Computed values

[PBEsol] PdSe in P63/mmc, (11-20) surface, 7.6 Å film: surface energy = 0.6 J/m²
[PBEsol] Cd2Mg2Se3S in Cm: formation energy = -0.9 eV per atom